{"compound": "cubic potassium metatantalate", "system": "uniaxially strained by +1.5% along [110]", "method": "MACE-MPA-0+D3(BJ) (machine-learned potential)", "E_strain [meV/atom]": 2.322, "uniaxial tensile stress (negative in compression) [GPa]": 3.866}
{"compound": "Sn₂PtSc", "space_group": "P4/mmm", "method": "DFT-PBEsol", "remark": "doubtful", "average electron speed at the Fermi level [10⁵ m/s]": 6.078}
{"compound": "TiRuSr₂O₆", "space_group": "I4/m", "method": "DFT-PBE", "density of states within about 0.2 eV of the Fermi energy [states/eV per atom]": 0.244, "spin polarization around the Fermi energy [%]": -82.68, "highest spin moment of any atom [μ_B]": 1.063}
{"compound": "Mg2CdZnO4", "space_group": "P4/mmm", "system": "+1.5% biaxial strain in the (001) plane", "method": "DFT-PBEsol", "perpendicular strain ε⊥ along the (001) normal [%]": -1.279}
{"compound": "AlCl3", "system": "sheet, +3% biaxial strain in its plane", "method": "DFT-PBE", "IP [eV]": 8.1}
{"compound": "Co₃MnTi₂", "space_group": "Pmma", "method": "DFT-PBE", "volume per atom [Å³/atom]": 13}
{"compound": "GeSe2", "space_group": "Pa-3", "method": "rVV10", "volume per atom [Å³/atom]": 26}
{"compound": "BST 50/50 (BaSrTi₂O₆)", "space_group": "Pmm2", "system": "at 6 GPa", "method": "PET-OMAD-S+D3(BJ) (machine-learned potential)", "volume per atom [Å³/atom]": 12}
{"compound": "Zn₂MgO₃", "space_group": "Cm", "method": "MACE-MPA-0 (machine-learned potential)", "volume per atom [Å³/atom]": 12}
{"compound": "cubic lead(II) titanate", "system": "starting from the Pm-3m structure", "method": "DFT-PBE", "D_calc [g/cm^3]": 8.064, "mean nearest-neighbour distance [angstrom]": 2.148, "unit cell dimension a [angstrom]": 3.966, "smallest separation between any lead atom and another atom [angstrom]": 2.805, "experimental value": "a = 3.97 Å (cubic); PbTiO3 (P4mm): density 7.78 g/cm³ (ceramic)"}
{"compound": "Zn2InAl3O8", "space_group": "Cm", "system": "-1% uniaxial strain along [100]", "method": "DFT-PBE", "electron effective mass m* [m_e]": 0.29}
{"compound": "Ti₂LiTe₄", "space_group": "Fd3̄m", "method": "DFT-PBEsol", "D_calc [g/cm^3]": 5.529, "mean nearest-neighbour distance [angstrom]": 2.638, "unit cell dimension a [angstrom]": 11.38, "mean bond length between the Te site and its 4 nearest neighbours [angstrom]": 2.729}